First-principles data

Crystal	Case	Functional	Remark	In 1s BE shift (initial state only) vs. mean In BE of the defect-free film [eV]	In 1s binding energy shift in the initial-state approximation, relative to the same atom without the defect [eV]
InGaZnO<sub>4</sub> in a low-density amorphous state at 5.53 g/cm³	In atom (bonded to 5 O and 1 H; to 6 O without the defect; 2.03 Å from the defect) at an O vacancy holding one H (charge +1; as H on metal; the missing O was bonded to 3 In and 1 Ga; nearest metals Ga at 1.9 Å, In at 2.3 Å, In at 2.4 Å, In at 2.5 Å and In at 3.0 Å)	r2SCAN	not checked against measurements; a learned potential made the glass; without the cell's charged background, about 0.2 eV higher per unit of positive charge; with the core hole its sign may differ	0.26	0.34